Computed values

formula; space group; theory; result
Ti3GeCN; P-3m1; DFT-r2SCAN; "interband ε2 (0.5 eV) 60; interband ε2 (0.75 eV) 60; interband ε2 (1 eV) 47; interband ε2 (1.25 eV) 38; interband ε2 (1.5 eV) 31; interband ε2 (2 eV) 19"
Bi₂Y₄AsS; P2/m, monoclinic; r²SCAN+rVV10; "interband ε2 (0.5 eV) 1.6; interband ε2 (0.75 eV) 1.9; interband ε2 (1 eV) 5.6; interband ε2 (1.25 eV) 6.4; interband ε2 (1.5 eV) 8.3; interband ε2 (2 eV) 8.1"
Ti₃SiC; Pnma, orthorhombic; DFT-r2SCAN; "interband ε2 (0.5 eV) 51; interband ε2 (0.75 eV) 34; interband ε2 (1 eV) 24; interband ε2 (1.25 eV) 19; interband ε2 (1.5 eV) 17; interband ε2 (2 eV) 16"
Pd₄ZrAs₂; P4₂/mnm, tetragonal; DFT-r2SCAN; "interband ε2 (3 eV) 12; interband ε2 (5 eV) 7.3"
GaBaN; Pmma, orthorhombic; r²SCAN+rVV10; "interband ε2 (0.5 eV) 17; interband ε2 (0.75 eV) 12; interband ε2 (1 eV) 8.3; interband ε2 (1.25 eV) 5.8; interband ε2 (1.5 eV) 4.6; interband ε2 (2 eV) 4.7"
MnMoSb; F4̄3m, cubic; DFT-r2SCAN; "interband ε2 (0.5 eV) 1.4; interband ε2 (0.75 eV) 30; interband ε2 (1 eV) 71; interband ε2 (1.25 eV) 44; interband ε2 (1.5 eV) 29; interband ε2 (2 eV) 20"
AgTi₃C; Pm3̄m, cubic; DFT-r2SCAN; "interband ε2 (0.5 eV) 9.4; interband ε2 (0.75 eV) 20; interband ε2 (1 eV) 26; interband ε2 (1.25 eV) 20; interband ε2 (1.5 eV) 20; interband ε2 (2 eV) 29"
Cu₂PdMg₈; Immm, orthorhombic; DFT-r2SCAN; "interband ε2 (3 eV) 7.2; interband ε2 (5 eV) 2.3"
LaSrN₄; C2, monoclinic; DFT-r2SCAN; "interband ε2 (3 eV) 2.4; interband ε2 (5 eV) 3.5"
SrCa3Pt2; Pmc21; DFT-r2SCAN; "interband ε2 (0.5 eV) 35; interband ε2 (0.75 eV) 33; interband ε2 (1 eV) 31; interband ε2 (1.25 eV) 33; interband ε2 (1.5 eV) 27; interband ε2 (2 eV) 11"
RhTiCa; P4/nmm, tetragonal; DFT-r2SCAN; "interband ε2 (3 eV) 11; interband ε2 (5 eV) 11"
Zr5Bi; Cmmm; DFT-r2SCAN; "interband ε2 (3 eV) 16; interband ε2 (5 eV) 8.9"